Q: What does r²SCAN give for a Zn atom (bonded to 4 O; 3.82 Å from the defect) (the lower in shift of 2 such) at an O vacancy holding two H (charge 0; as two H on metals; the missing O was bonded to 2 In, 1 Ga and 1 Zn; nearest metals Ga at 1.7 Å, Zn at 2.0 Å, In at 2.2 Å, In at 2.6 Å and Zn at 3.3 Å) in amorphous InGaZnO₄ generated with a cooling rate of 3 K/ps (remark: not checked against measurements; a learned potential made the glass; with the core hole its sign may differ)?
A: The Zn 1s binding energy shift in the initial-state approximation, relative to the Zn mean in the pristine film is 0.31 eV and the change in the atom's initial-state Zn 1s binding energy on introducing the defect is 0.34 eV.

Task: estimate the r2SCAN+rVV10 result for the band of the rock of CH2 bonded to C and N (mixed with the rock of CH3 bonded to C; 2 modes per cell) at the reacting site after the step O-H* + O-Hf(NEtMe)3* → (O)2Hf(NEtMe)2* + HNEtMe (earlier: Hf(NEtMe)4 binds at O-H and loses NEtMe as HNEtMe) on amorphous SiO2 with 4.1 OH per nm² (1.5 nm² cell) (remark: not checked against measurements; one small patch, and a learned potential made the glass; the product may have lower forms).
Answer: IIR per cell (E ⊥ surface) 2.4 km/mol

Q: What does B3LYP-D4/C-PCM give for the first intermediate in the cleavage of the In–O bond of the In₂O₃ cluster model InF₂(H₂O)-OIn(OH)₂(H₂O) by HF₂⁻ in water (3 further explicit waters, etchant at 1 mol/L, a path on which the metal first binds the new group; at this point: with the bond whole and a new group other than water on the metal)?
A: The d(In–O) for the bond to the leaving group is 2.184 angstrom.

Task: estimate the r2SCAN+rVV10 result for Br-adsorbed Cu(110) (θ = 16.7 Br/nm², initially adsorbate-free surface) (0.72 nm² surface cell) (remark: a rebuilt layer, which a real surface needn't reach; from a provisional projection).
Answer: ⟨ICOHP⟩ of intact Cu–Cu back bonds, before modification, surface Cu sites taking up 2 added Br -0.87 eV and mean ICOHP of the intact Cu–Cu back bonds after modification, for surface Cu bonded to 2 added Br -0.77 eV

Task: estimate the RPBE + defect scattering theory result for Ni on Co's site in CoSi2 (Fm-3m) (remark: not checked against measurements).
Answer: residual resistivity per atomic percent in the dilute limit 0.605 μΩ cm per at.%

Q: What does rev-vdW-DF2 give for the H-transfer step from adsorbed CH₃OH to the Ru(0001) surface, CH₃OH* → CH₂OH* + H* (remark: this method missed its lab check)?
A: The Ea from the adsorbed reactant is 0.66 eV and the apparent activation barrier, referenced to the gas-phase reactant is -0.10 eV.

Task: estimate the r2SCAN+rVV10 + spin-orbit coupling result for Mo-site Co in free-standing 2H-MoSe₂ single layer (remark: such values missed their lab check).
Answer: charge-state transition level (2+/1+) referenced to the VBM -0.66 eV, charge-state transition level (2+/1+) under the CBM 2.13 eV, (+2/+1) transition level referenced to vacuum -6.14 eV, charge-state transition level (1+/0) referenced to the VBM 0.20 eV, donor ionization energy (1+/0) 1.26 eV and (+1/0) transition level referenced to vacuum -5.28 eV

Task: estimate the harmonic transition-state theory on optB88-vdW//rev-vdW-DF2 result for the elementary step *IrCl₃ + *BH₂ → *IrCl₂ + *BH₂Cl on the Ir(111) surface (remark: the same calculation in rev-vdW-DF2 missed its lab check on barriers; only an estimate, as no saddle converged; further bonds break past the saddle).
Answer: log10(kf/s⁻¹) at 200 °C, per site at unit coverages 8.0, log10(kf/s⁻¹) at 300 °C, per site at unit coverages 8.9 and log10(kf/s⁻¹) at 400 °C, per site at unit coverages 9.5

Q: What does dielectric-dependent range-separated hybrid r2SCAN give for a single Cl atom adsorbed on a suspended 2H-MoS₂ monolayer (remark: such values missed their lab check)?
A: The charge-state transition level (1+/0) referenced to the VBM is 0.76 eV, the donor ionization energy (1+/0) is 2.00 eV, the (+1/0) transition level referenced to vacuum is -5.90 eV, the acceptor ionization energy (0/1−) is 1.71 eV, the charge-state transition level (0/1−) under the CBM is 1.04 eV and the (0/-1) transition level referenced to vacuum is -4.94 eV.

Q: What does rev-vdW-DF2//r2SCAN+rVV10 give for SiH4 adsorbed on bare α-Al2O3(0001) (coverage 0.73 per nm², reacted: split into SiH3 (on Al and O) and H (on Al), 1 Si-H bond opened) (remark: not checked against measurements; other products may be lower)?
A: The reactive adsorption energy relative to the gas-phase molecule (negative = exothermic) is -0.98 eV.

Task: estimate the r2SCAN with HSE06 band edges result for the point defect Cl_N in ordered Sc₀.₁₂₅Al₀.₈₇₅N (Cm, #8) (ordered alloy, Wyckoff position 2a, coordinated by 4 Al at an average distance of 1.94 Å).
Answer: highest stable charge state 2 e and lowest thermodynamically stable charge state -1 e

Q: What does GGA-PBEsol give for (Mg, Hf)-codoped wurtzite AlN (25% and 25% of cation sites, respectively) with alternating doped and undoped basal planes (supercell of Al₂₄Mg₁₂Hf₁₂N₄₈, σij = 0 for all components) (remark: the same calculation in r2SCAN+rVV10 missed its lab check)?
A: The thickness coupling coefficient kt² is 19.1 %.